Computed values

rev-vdW-DF2 gives VFeS2F2 (space group Pmm2, no. 25) a lattice constant a of 3.109 Å, a lattice constant b of 4.637 Å, a lattice constant c of 5.993 Å, a density of 4.016 g/cm³, a mean distance to the nearest neighbour of 2.111 Å and a shortest distance from S to its first shell of neighbours of 2.275 Å. PET-MAD-S 1.6 (machine-learned potential) gives Al4PSb2As (space group Pmm2, no. 25) (at 2 GPa) a volume of 25 Å³/atom. MACE-MPA-0+D3(BJ) (machine-learned potential) predicts that Sn3Ge3N8 (space group Imm2, no. 44) has an elastic Debye temperature of 552.6 K. DFT (PBEsol) gives NiPb3P4 (space group I-42m) a density of states within about 0.2 eV of the Fermi level of 0.248 states/eV per atom.